Calculated properties

Crystal  Space group  Case  Functional  Result
LuMn2Si2  I4/mmm  -  DFT-PBEsol  near-Fermi-level density of states (DOS, window half-width ≈ 0.2 eV) 0.506 states/eV per atom; spin polarization near the Fermi level 1.49 %; max. atomic spin moment m_s 1.663 μB
Ti4AgAl3  I4/mmm  on the lattice of Sc4AgAl3  DFT-PBEsol  near-Fermi-level density of states (DOS, window half-width ≈ 0.2 eV) 1.251 states/eV per atom
TiHfW2N4  #25  -  DFT (LDA)  near-Fermi-level density of states (DOS, window half-width ≈ 0.2 eV) 0.360 states/eV per atom; max. atomic spin moment m_s 0.000 μB
AgCu5  #189  -  DFT-r2SCAN  near-Fermi-level density of states (DOS, window half-width ≈ 0.2 eV) 0.301 states/eV per atom; direction-averaged Drude plasma frequency 8.448 eV; in-plane Drude plasma frequency 8.460 eV; c-axis Drude plasma frequency 8.424 eV; directionally averaged resistivity–mean free path product 7.376 10⁻¹⁶ Ω m²; basal-plane ρλ 7.159 10⁻¹⁶ Ω m²
Ta3Mo4  #160  -  DFT-PBEsol  near-Fermi-level density of states (DOS, window half-width ≈ 0.2 eV) 0.512 states/eV per atom; Hill shear modulus 103.7 GPa; VRH Young's modulus 273.4 GPa; elastic constant C11 383.0 GPa; elastic constant C12 176.2 GPa; elastic constant C13 196.0 GPa
Hf3S3Se2Te  P3m1  +0.75% biaxial strain in the (0001) plane  rev-vdW-DF2  near-Fermi-level density of states (DOS, window half-width ≈ 0.2 eV) 0.193 states/eV per atom; E(ε) − E(0) 1.025 meV atom⁻¹; mean in-plane stress σ_∥ (positive = tensile) 0.994 GPa
PtGaGe  #216  -  DFT-PBEsol  near-Fermi-level density of states (DOS, window half-width ≈ 0.2 eV) 0.331 states/eV per atom; average band velocity magnitude at E_F 9.196 10⁵ m/s; Hill shear modulus 25.18 GPa; VRH Young's modulus 70.99 GPa; elastic constant C11 157.8 GPa; elastic constant C12 118.2 GPa
SrCaRhGa  #160  -  r2SCAN+rVV10  near-Fermi-level density of states (DOS, window half-width ≈ 0.2 eV) 0.653 states/eV per atom; average band velocity magnitude at E_F 4.709 10⁵ m/s